* AgZrTiS4 in Imm2: r²SCAN mean Bader basin volume (Ag) 21.1 Å³, mean Bader basin volume (Zr) 12.8 Å³, mean Bader basin volume (Ti) 9.7 Å³, mean Bader basin volume (S) 25.6 Å³
* CrFeIr2 in Pmmm, #47: r²SCAN mean Bader basin volume (Cr) 9.3 Å³, mean Bader basin volume (Fe) 9.7 Å³, mean Bader basin volume (Ir) 17.2 Å³
* Ba8Bi3PBr4 in R-3m, #166: r²SCAN+rVV10 mean Bader basin volume (Ba) 31.3 Å³, mean Bader basin volume (Bi) 59.7 Å³, mean Bader basin volume (P) 47.5 Å³, mean Bader basin volume (Br) 45.1 Å³
* Ba2ReH7 in Fmm2: r²SCAN mean Bader basin volume (Ba) 27.7 Å³, mean Bader basin volume (Re) 17.7 Å³, mean Bader basin volume (H) 9.9 Å³
* Lu2Ru3Si5 in P4/mnc: r²SCAN mean Bader basin volume (Lu) 14.0 Å³, mean Bader basin volume (Ru) 18.0 Å³, mean Bader basin volume (Si) 14.7 Å³
* VCl3·6H2O in P2_1/c, #14: r²SCAN+U+rVV10 mean Bader basin volume (V) 8.4 Å³, mean Bader basin volume (O) 16.8 Å³, mean Bader basin volume (H) 1.8 Å³, mean Bader basin volume (Cl) 32.9 Å³
* La2AgSbS5 in Cmc2_1, #36: r²SCAN mean Bader basin volume (Ag) 19.4 Å³, mean Bader basin volume (La) 21.1 Å³, mean Bader basin volume (Sb) 20.1 Å³, mean Bader basin volume (S) 25.8 Å³
* Pa2AmO6 in P-3m1: r²SCAN mean Bader basin volume (Pa) 15.5 Å³, mean Bader basin volume (Am) 17.3 Å³, mean Bader basin volume (O) 12.4 Å³
* RbPtTeO6 in P312, #149: r²SCAN mean Bader basin volume (Rb) 27.2 Å³, mean Bader basin volume (Pt) 12.2 Å³, mean Bader basin volume (Te) 9.0 Å³, mean Bader basin volume (O) 15.4 Å³
* Y2MnPt7P3 in I-4m2, #119: r²SCAN mean Bader basin volume (Y) 14.1 Å³, mean Bader basin volume (Mn) 10.4 Å³, mean Bader basin volume (Pt) 19.7 Å³, mean Bader basin volume (P) 14.1 Å³
* Y2PdGe in Amm2, #38: r²SCAN mean Bader basin volume (Y) 16.5 Å³, mean Bader basin volume (Pd) 29.3 Å³, mean Bader basin volume (Ge) 29.1 Å³
* Sr4Ag in Fdd2, #43: r²SCAN mean Bader basin volume (Sr) 45.0 Å³, mean Bader basin volume (Ag) 67.9 Å³